Calculated properties

When BaRhAgAs2 (I-4m2) (-1.5% (001) biaxial strain) is calculated with SCAN, the density of states within about 0.2 eV of the Fermi energy is 0.731 states/eV per atom. When Li2AgBi (F-43m) (+1.5% uniaxial strain along [001], other dimensions held) is calculated with r²SCAN, the density of states within about 0.2 eV of the Fermi energy is 0.022 states/eV per atom, the energy relative to the unstrained structure is 0.445 meV per atom and the σ_uniaxial (tensile > 0) is 0.723 GPa. When Pb2ZrNbO6 (P4/mmm) is calculated with PBEsol, the density of states within about 0.2 eV of the Fermi energy is 0.325 states/eV per atom. When SnWSe4 (P2/m) (at 2 GPa) is calculated with rev-vdW-DF2, the density of states within about 0.2 eV of the Fermi energy is 0.400 states/eV per atom. When In2AlNSb2 (P3m1) (at 2 GPa) is calculated with PBEsol, the density of states within about 0.2 eV of the Fermi energy is 0.218 states/eV per atom. When Mn3FePd3Ni (Imm2) (-1.5% [100] uniaxial strain) is calculated with PBE (remark: not the ground state), the density of states within about 0.2 eV of the Fermi energy is 0.751 states/eV per atom, the spin polarization near the Fermi level is -63.27 % and the largest single-site spin moment (m_max) is 3.703 Bohr magnetons. We ran PBEsol on Pd4GeSi (P-6m2) (under 6 GPa) and found that its density of states within about 0.2 eV of the Fermi energy is 0.447 states/eV per atom. When ZrMo3N4 (P-3m1) ([1-100], [0001] shear strain component = +1.12%) is calculated with r²SCAN, the density of states within about 0.2 eV of the Fermi energy is 0.372 states/eV per atom, the energy relative to the unstrained structure is 1.036 meV per atom and the shear stress component is 2.814 GPa. We ran PBE on Sn3SiGe4 (P3m1) (+3% uniaxial strain along [0001], other dimensions held) and found that its density of states within about 0.2 eV of the Fermi energy is 0.203 states/eV per atom, its energy relative to the unstrained structure is 7.275 meV per atom and its σ_uniaxial (tensile > 0) is 2.907 GPa. We ran PBEsol+D3(BJ) on BaHg3 (Pm-3m) and found that its density of states within about 0.2 eV of the Fermi energy is 0.900 states/eV per atom. We ran PBE on WCrO6 (P4/mmm) and found that its density of states within about 0.2 eV of the Fermi energy is 0.430 states/eV per atom. When ZnSiSb2 (R3m) (constrained to the ZnSiBi2 lattice) is calculated with SCAN, the density of states within about 0.2 eV of the Fermi energy is 0.238 states/eV per atom and the Fermi velocity averaged over the Fermi surface is 4.112 10⁵ m/s. We ran WC on Mn3AuZn2 (Cmmm) (+0.8% [001] uniaxial strain) and found that its density of states within about 0.2 eV of the Fermi energy is 0.863 states/eV per atom, its spin polarization near the Fermi level is -55.52 % and its largest single-site spin moment (m_max) is 3.248 Bohr magnetons. When Li2Ag4ZnPb (R-3m) (-3.6% (0001) biaxial strain) is calculated with rSCAN, the density of states within about 0.2 eV of the Fermi energy is 0.279 states/eV per atom. We ran LDA on Au3In2 (P-3m1) and found that its density of states within about 0.2 eV of the Fermi energy is 0.299 states/eV per atom. We ran rev-vdW-DF2 on SnGe (P63/mmc) and found that its density of states within about 0.2 eV of the Fermi energy is 0.498 states/eV per atom. We ran r²SCAN on TaCrN2 (Pmm2) and found that its density of states within about 0.2 eV of the Fermi energy is 0.456 states/eV per atom and its Fermi velocity averaged over the Fermi surface is 2.604 10⁵ m/s. We ran WC on ZrPtS2Se2 (P-3m1) and found that its density of states within about 0.2 eV of the Fermi energy is 0.133 states/eV per atom. We ran PBEsol on Ta2GaC MAX phase (P63/mmc) (+0.5% uniaxial strain along [0001]) and found that its density of states within about 0.2 eV of the Fermi energy is 0.387 states/eV per atom. We ran LAK on GaB3N3As (Pmm2) and found that its density of states within about 0.2 eV of the Fermi energy is 0.130 states/eV per atom. We ran PBEsol on ZrTi2N3 (P-3m1) (under 7.5 GPa) and found that its density of states within about 0.2 eV of the Fermi energy is 0.342 states/eV per atom. When 3R-TaS2 (R3m) is calculated with r2SCAN+rVV10, the density of states within about 0.2 eV of the Fermi energy is 0.747 states/eV per atom and the Fermi velocity averaged over the Fermi surface is 2.693 10⁵ m/s. When Cu4SbAs (P4mm) (+1.5% (001) biaxial strain) is calculated with PBE, the density of states within about 0.2 eV of the Fermi energy is 0.341 states/eV per atom and the energy relative to the unstrained structure is 1.988 meV per atom. We ran r²SCAN on AgInOS (P3m1) and found that its density of states within about 0.2 eV of the Fermi energy is 0.360 states/eV per atom and its Fermi velocity averaged over the Fermi surface is 3.069 10⁵ m/s.